## Ca3SnBr8 (R-3m)
r2SCAN+rVV10 results
Sn 5s orbital occupancy per atom: 2.0
Sn 5s-band center vs. VBM (occupied states): -4.87 eV
Sn 5p orbital occupancy per atom: 1.5
Br 4p orbital occupancy per atom: 5.6
Br 4p-band center vs. VBM (occupied states): -2.32 eV

## C30H22Cl6N6Pd (P-1)
r2SCAN+rVV10 results
H 1s orbital occupancy per atom: 0.7
H 1s-band center vs. VBM (occupied states): -6.49 eV
Cl 3p orbital occupancy per atom: 5.1
Cl 3p-band center vs. VBM (occupied states): -3.75 eV

## LaScIr (Pnma)
r2SCAN results
Ir 5d orbital occupancy per atom: 8.0
centre of gravity of the occupied Ir 5d states with respect to the Fermi energy: -2.72 eV

## Pd2TiTe3 (P2_1/m, #11)
r2SCAN+rVV10 results
Te 5p orbital occupancy per atom: 4.2
centre of gravity of the occupied Te 5p states with respect to the Fermi energy: -2.99 eV